Calculated properties

Q: What does r²SCAN give for Zn2Sn3O8 in No. 186?
A: The avg. Bader vol. (Zn) is 10.1 Å³, the avg. Bader vol. (Sn) is 10.1 Å³ and the avg. Bader vol. (O) is 13.4 Å³.

Task: estimate the r²SCAN result for Y4PdPt3 in No. 25.
Answer: N_4d(E_F) of Y in states/(eV·Y atom) 0.84, N_4d(E_F) of Pd in states/(eV·Pd atom) 0.11 and N_5d(E_F) of Pt in states/(eV·Pt atom) 0.13

Q: What does r²SCAN give for barium magnesium carbonate (BaMg(CO3)2) in No. 167?
A: The nearest-neighbour bond length d(C–O) is 1.28 Å, the nearest-neighbour bond length d(Mg–O) is 2.06 Å and the nearest-neighbour bond length d(Ba–O) is 2.79 Å.

Q: What does r²SCAN give for Rh10BP4 in No. 166?
A: The nearest-neighbour bond length d(Rh–B) is 2.16 Å and the nearest-neighbour bond length d(Rh–P) is 2.30 Å.